Computed values

With transition-state theory on r2SCAN+rVV10, we obtain for the reaction [C2H5O]* + Ru(EtCp)2 → EtCp* + [C2H5O]Ru(EtCp) (Ru(EtCp)2 = bis(ethylcyclopentadienyl)ruthenium) at a full inhibitor layer of ethanol (bound by EtOH + OH* → C2H5O* + H2O; 4.1 per nm²), less one molecule per cell, on a-TiO₂ with a surface OH coverage of 4.1 per nm² (10 Pa gas pressure, 1.46 nm² cell) (remark: not checked against measurements; from a constrained structure, not a true saddle; one patch of a glass that a learned potential made; the constraint may raise the top; the products lie above the transition state; the separated products may be too high; with estimated vibrations) a log10 of the net rate per site in s⁻¹, ignoring competing reactions (150 °C) of -26.0, a log10 of the net rate per site in s⁻¹, ignoring competing reactions (250 °C) of -20.5 and a log10 of the net rate per site in s⁻¹, ignoring competing reactions (350 °C) of -17.2.